First-principles data

A complex of Nb incorporated on the Zr sublattice and an interstitial H atom (Nb_Zr–H_i) in m-zirconium dioxide (charge +1, spin 1/2, about C1 symmetry, nucleus: Zr with 7 O at 2.05 to 2.28 Å, 3.43 Å from the atom with the most spin) was studied in DD-PBE0 on HSE06 geometries (remark: hardly checked against measurements for such a metal; the isotropic part is numerically unsure by about 3 MHz; the isotropic part lacks core polarization), where its isotropic ⁹¹Zr hyperfine coupling a equals -5.00 MHz.